Calculated properties

r2SCAN predicts that sulfur trapped by the silicon vacancy in Ni3Si (nickel silicide) in No. 221 (S in 12-fold Ni coordination) has a shortest sulfur-nickel distance of 2.47 angstrom and a S offset from the closest perfect-lattice Si position (a vacancy) of 0.00 angstrom.
r2SCAN ΔSCF on r2SCAN+rVV10 geometries predicts that a C atom (in C4H12N2P; bonded to 3 H and N; one of 4 alike) of the adsorbed product of the step O-H* + P(NMe2)3 → O-P(NMe2)2* + HNMe2 on α-cristobalite SiO2(101) surface with 4.9 single silanol groups per nm² (adsorption density 0.61 nm⁻²) (remark: not checked against measurements; the product may have lower forms) has a core-level C 1s binding-energy shift (relative to C bonded to 3 H and N in gaseous P(NMe2)3) of 0.54 eV, an initial-state part of the C 1s shift (relative to C bonded to 3 H and N in gaseous P(NMe2)3) of 0.98 eV and a final-state (screening) part of the C 1s shift (relative to C bonded to 3 H and N in gaseous P(NMe2)3) of -0.44 eV.
r2SCAN on r2SCAN+rVV10 geometries predicts that the reaction Te-O + NH3 → Te-NH2 + H-O of one molecule with one Te-O bond in TeO2 with an amorphous structure (via the lowest-energy TS located among the bonds studied) (remark: barely checked against measurements; a learned potential made the glass; probably about 0.2 eV too low, to judge by coupled cluster on molecules) has a reaction barrier measured from the molecule's most stable state beside the bond of 0.57 eV.
rev-vdW-DF2 predicts that the band of the antisymmetric C-H stretch of CH3 bonded to N (2 modes per cell) at the reacting site after the step NMe2* → MeN=CH2* + H* (earlier: NMe2 is adsorbed alone) on clean Ru(0001) surface (A_cell = 1.0 nm²) (remark: such values missed their lab check in r2SCAN+rVV10; the product may have lower forms) has a mean harmonic wavenumber weighted by IR intensity of 2936 1/cm.
PBEsol on rescaled r2SCAN geometries predicts that phosphorus interstitial migration in ZrSi2 (zirconium silicide) in No. 63 (host Si pushed off its site and replaced by P in the relaxed initial state) (remark: not checked against measurements; a lower path may have been missed) has a classical migration barrier in the [100] direction (no zero-point correction) of 1.01 eV and an Em along [100] (incl. r2SCAN ZPE) of 1.00 eV.
rev-vdW-DF2 gives Ta in place of one Si atom in the top plane of the Si/Ti-terminated C54-TiSi2(131) surface (axes a < b < c) (remark: this method missed its lab check on pure metals) an E_f(Ta_Si) with respect to solid Ta and Si of 1.76 eV and an E_segr from a like site at 4.6 Å depth to this site (negative if exothermic) of 0.23 eV.
r2SCAN+rVV10 gives a polar tetragonal (P4mm) PbTiO3(001) slab between the (001) faces of two short-circuited iron electrodes (17 cation planes thick, ending in PbO, bcc Fe strained to fit the film, abrupt single-domain model, at the interface that the polarization points away from) (remark: not checked against measurements) an interfacial separation (outermost film cations to first electrode plane) of 2.48 angstrom, a Δz_buckling (first electrode layer) of 0.44 angstrom, a QTAIM charge per unit area on the closer half of the electrode of 2.65 e/nm², a mean magnetic moment in the electrode's first plane of 2.97 μB, an avg. Bader charge, outermost film O of -1.23 e and a maximum vertical offset Δz of the film's O from its outermost cations (positive toward the electrode) of 0.43 angstrom.
r2SCAN predicts that a Zn atom (bonded to 4 O; 2.53 Å from the defect) at interstitial H (charge -1; as a hydroxyl; nearest metals Zn at 2.5 Å, In at 2.8 Å, In at 3.0 Å, In at 3.1 Å and Zn at 3.2 Å) in a-In–Ga–Zn–O with cation ratio In:Ga:Zn = 2:1:2 (remark: not checked against measurements; a learned potential made the glass; metals trap two of the electrons, and in HSE06 such forms are almost never as stable as charge +1; without the cell's charged background, about 0.2 eV higher per unit of positive charge; with the core hole its sign may differ) has an initial-state Zn 1s core-level binding energy shift relative to the Zn average in the defect-free film of 0.08 eV and a defect-induced initial-state shift in the Zn 1s binding energy of the same atom of -0.44 eV.
rev-vdW-DF2 predicts that (CH3)2NNH2* → N(CH3)2* + NH2* on CH2CHCH2/Rh(111) (CH2CHCH2 precoverage = 3.0 nm⁻²) (lateral cell area: 1.01 nm²) has a r‡(N–N), breaking bond of 2.44 angstrom, a TS imaginary mode frequency with a frozen slab (absolute value) of 114 1/cm, a q_Bader(ads) at the TS of -0.36 e and a ZPE(TS) − ZPE(reactant state) of -0.16 eV.
HSE06-D3//r2SCAN+rVV10 predicts that EtSH adsorbed on fluorinated bixbyite Y2O3(111), with 9.3 F per nm² (0.52 intact molecules per nm²) (remark: not checked against measurements; one of several forms of this termination) has an energy of adsorption, negative when adsorption is favorable of -0.81 eV.
r2SCAN gives the vacancy-lanthanum pair (V_Al–La_Al) in AlAs (aluminum arsenide) (most stable configuration on the diffusion path) (remark: not checked against measurements) a relaxation volume in charge state -3 with the Fermi level at the valence band maximum of 11.6 Å3 and a relaxation volume in charge state -3 with the Fermi level at the conduction band minimum of 21.0 Å3.
r2SCAN+rVV10 gives a shorted capacitor of tetragonal (P4mm) BaTiO3 (001) on SrO-ended SrRuO3(001) and under SrO-ended SrVO3(001) (17 cation planes thick, ending in TiO2, cubic perovskite SrRuO3 and cubic perovskite SrVO3 strained to fit the film, abrupt single-domain model, polarized away from the top interface, reached by spontaneous reversal from the opposite polarity, planes counted from the interface that the polarization points away from) (remark: not checked against measurements) an average Bader charge of the cations in cation plane 7 of 2.29 e, an average Bader charge of the cations in cation plane 8 of 1.56 e, an average Bader charge of the cations in cation plane 9 of 2.29 e, an average Bader charge of the cations in cation plane 10 of 1.56 e, an average Bader charge of the cations in cation plane 11 of 2.29 e and an average Bader charge of the cations in cation plane 12 of 1.56 e.
LAK on r2SCAN geometries gives an O atom (bonded to 3 Ga; 3.68 Å from the defect) at an O vacancy holding one H (charge +1; as H on metal; the missing O was bonded to 3 Ga; nearest metals Ga at 1.7 Å, Ga at 2.1 Å, Ga at 2.2 Å, Ga at 3.4 Å and Ga at 3.6 Å) in a-InGaO (In:Ga = 1:5) (remark: such values missed their lab check; a learned potential made the glass; the structure isn't a minimum in HSE06) a ¹⁷O QCC (C_Q) of 4.86 MHz.
RPBE//r2SCAN+rVV10 gives the reaction BH3(g) → BH2* + H* (dissociative adsorption) at the two atoms of one dimer (bare Si and bare Si) on 3C-SiC(001)-2×1 with H on all other surface sites (lateral cell area of 1.52 nm²) (remark: not checked against measurements) a precursor-state adsorption energy before reaction (negative = bound) of -1.35 eV and a reaction energy relative to the separated reactants of -2.79 eV.
r2SCAN+rVV10 predicts that the band of the bend of OH bonded to two Hf (the 2nd highest in wavenumber of 4 such; one mode per cell) at the reacting site before the step O-H* + O-MoO2Cl* → (O)2MoO2* + HCl (earlier: MoO2Cl2 binds at O-H and loses Cl as HCl) on hydroxylated monoclinic HfO2(-111), with 2.3 terminal OH and 2.3 bridging OH per nm² (1.3 nm² cell) (remark: such values missed their lab check in r2SCAN+rVV10; other bonds also changed, which the equation doesn't show) has a harmonic vibrational wavenumber ν̃ of 882 1/cm and a harmonic band position after H → D exchange of 647 1/cm.
r2SCAN+rVV10 on rescaled rev-vdW-DF2 geometries gives B in-diffusion at the Al-terminated (110) surface of γ-TiAl (indices of the four-atom cell, 1.5 B atoms/nm², from its most stable site up to 2.15 Å deep to that 2.15 to 5 Å deep) (remark: not checked against measurements; the slab may have a lower magnetic state; a whole plane shifted sideways, so it may depend on the slab's size) an overall energy barrier without zero-point correction of 2.38 eV.
rev-vdW-DF2 gives the band of the symmetric Co-C stretch of CH bonded to two C and Co (one mode per cell) at the reacting site after the step CoCp(CO)2 → Co(C5H5)(CO)* + CO* on bare Ir(111) (1.0 nm² cell) (remark: such values missed their lab check in r2SCAN+rVV10; the product may have lower forms) a harmonic vibrational wavenumber ν̃ of 426 1/cm.
B3LYP-D4/C-PCM gives transition state no. 3 for the aqueous cleavage of the Hf-O bond in the HfF3-OHf(OH)3 cluster model of HfO2 by H2O2 (O-O bond not cleaved) (3 further explicit waters, etchant at 1 mol/L, a path on which the metal first binds the new group; at this point: H transfer) a Hf-O bond distance (bond to the leaving group) of 2.203 angstrom and an imag. freq. (abs. value) of 599 1/cm.
r2SCAN-D4//ωB97X-D3(BJ) gives an intermediate of the gas-phase oxidative addition Ru(CH2CHCH2)2 + N2H4 → Ru(CH2CHCH2)2(NH2)2 (singlet, with both the old and the new bonds) (remark: not checked against measurements) an enthalpy relative to the separated reactants at 298 K of -97.5 kJ/mol.
HSE06 predicts that N_O with added H near the a-SiO2/a-InGaZnO4 interface (z = 3.0 Å into amorphous InGaZnO4, with z = 0 at interface 1) (remark: one site in one model; the passivant doesn't stay bonded at the defect) has a total spin magnetization in charge state 0 of 0.00 Bohr magnetons.
ωB97M-V/SMD//B3LYP-D4 gives the aqueous-phase oxidation of the silicon–germanium bond in SiH3-GeH3 (a model cluster for SiGe) using H2O2 as the oxidant along with HCl (concerted oxidation pathway, 3 extra explicit waters, 1 mol L⁻¹ pre-associated etchant) (remark: this method missed its lab check; ωB97M-V's barriers for Ge and SiGe are far above those from measured etch rates) an effective activation Gibbs energy at 25 °C (maximum rise above the lowest preceding minimum, reactants included) of 131.1 kJ/mol and a log10(k_Eyring/s⁻¹) per bond at 25 °C with 1 mol/L pre-associated etchant of -10.2.
r2SCAN on r2SCAN+rVV10 geometries gives the reaction Si-C + HCl → Si-Cl + H-C of one molecule with one Si-C bond in a-SiC:H (42 at.% H, Si40C44H60) (lowest-lying among such bonds considered) (remark: barely checked against measurements; the glass is a bond-switching model; probably about 0.2 eV too low, to judge by coupled cluster on molecules; the molecule may have easier ways to react) an ETS (vs. free gas + empty glass) of 0.78 eV.
LDA gives polar orthorhombic Hf0.25Zr0.75O2 (space group 29) with cation-site Ga at 6.25% and compensating O vacancies on 1.56% of the O sublattice (zero external stress, one Zr23Hf7Ga2O63 SQS supercell, one domain, index 1 for the long axis and 3 for the polar axis, pointing along P relative to fluorite) (remark: not checked against measurements) a piezoelectric coefficient e33 of -1.28 C/m2, a piezoelectric coefficient e31 of -0.53 C/m2, a piezoelectric coefficient e32 of -1.53 C/m2, a piezoelectric coefficient e15 of -0.10 C/m2 and a piezoelectric coefficient e24 of 1.06 C/m2.
r2SCAN on PBEsol geometries gives the C interstitial at a ⟨100⟩ edge dislocation in Ta in No. 229 (⟨100⟩(011) slip system, dislocation line along ⟨011⟩, one defect every 9.3 Å along the dislocation) (remark: this method missed its lab check) a binding energy to the dislocation (positive = attractive) of 0.94 eV.
PBEsol on r2SCAN geometries gives interstitial Li in VN in P-6m2 (remark: not checked against measurements) a Li defect formation energy (reference: elemental bulk Li) of 3.33 eV.
HSE06 ΔSCF on r2SCAN+rVV10 geometries gives a surface O atom (bonded to H and Zr, and to Mg of the adsorbate; 0.5 Å above the adsorbate-free surface's top heavy atom) beside intact adsorbed MgCp2 on hydroxylated monoclinic ZrO2(-111), with 4.5 bridging OH per nm² (coverage 0.75 per nm²) (remark: its lab check passed, but had no case like this; partly dissociated, with a bond stretched by over 18%; a bond of the surface opens) a BE(O 1s) relative to E_vac of the surface prior to adsorption (single-line experimental calibration) of 536.06 eV and a XPS chemical shift of O 1s from the substrate component of 1.42 eV.
LAK on r2SCAN geometries gives an O atom (bonded to 1 In, 1 Ga and 2 Zn; 3.03 Å from the defect) at interstitial H (charge -1; as a hydroxyl; nearest metals Zn at 2.3 Å, Zn at 2.4 Å, In at 2.5 Å, Zn at 2.7 Å and Ga at 2.8 Å) in a-In–Ga–Zn–O with cation ratio In:Ga:Zn = 5:1:3 (remark: such values missed their lab check; a learned potential made the glass; the structure isn't a minimum in HSE06; it may ionize in a larger cell; metals trap two of the electrons, and in HSE06 such forms are almost never as stable as charge +1; includes a lasting rearrangement of the glass) a ¹⁷O QCC (C_Q) of -2.30 MHz.
ωB97M-V/SMD//B3LYP-D4 predicts that the first transition state encountered when HF and H3O⁺ jointly cleave the Y-O bond of YF2(H2O)-OY(OH)2(H2O) (a cluster representing Y2O3) in aqueous solution (3 further explicit waters, etchant at 1 mol/L, its parts already together, a path on which the metal first binds the new group; at this point: Y-F forms) has an Y-O WBO (bond to leaving group) of 0.46 and an Y-F Wiberg bond order (forming bond) of 0.09.
r2SCAN+rVV10 predicts that anatase-structured TiO2–HfO2 ordered as a (001) superlattice (alternating 2 and 1 cation layers, stress-free, space group C2/c, axes of the ideal anatase cell with a ≤ b) (remark: this method missed its lab check) has a polar soft-mode frequency ωSM along a of 225 1/cm, a soft-mode frequency (E ∥ b) of 225 1/cm, a wavenumber of the soft transverse optical phonon polarised along c of 141 1/cm, a relative contribution of the soft mode to the lattice dielectric constant along a of 0.18, a ratio of the soft-mode dielectric strength to the ionic permittivity along b of 0.18 and a Δε_soft/ε_ion along c of 0.12.
r2SCAN predicts that a Zn atom (neighbours O at 1.90, 1.91 and 1.94 Å; nearest metal Ga at 3.04 Å; 4.52 Å from the defect) at an O vacancy with one H 2.9 Å away (charge 0; as H on metal; the missing O was bonded to 3 Ga; the metals nearest to the vacant site are Ga at 1.7 Å, Ga at 1.8 Å, Ga at 2.2 Å, Ga at 3.4 Å and Ga at 3.4 Å) in a-GaZnO (Ga:Zn = 5:1) (remark: a learned potential made the glass; this form is never the stable one in HSE06) has a s-channel spin population in the atom's projector augmented-wave sphere of 0.003 electrons, an atomic p spin population (PAW sphere) of 0.003 electrons and a d-orbital spin population in the atom's PAW sphere of 0.003 electrons.
r2SCAN+rVV10 with HSE06 band edges predicts that an interstitial silver atom (Ag_i) in 2H-MoTe2 (remark: a lower state may be missing; less sure for a partly filled d or f shell; may be too deep; only probably shallow) has a (+1/0) thermodynamic transition level above the valence band edge of 1.13 eV and a (+1/0) thermodynamic transition level below the conduction band edge of 0.06 eV.
HSE06-D3(BJ) on r2SCAN+rVV10 geometries predicts that MgBr2 on SnSe2, parallel, AbC CaB stacking (stacking order: bottom → top, anions: uppercase, in-plane lattices: strained to match) (remark: not checked against measurements; sensitive to the layer spacing, which this method didn't relax) has a ΔE relative to AbC AbC stacking of 88.11 meV per unit cell.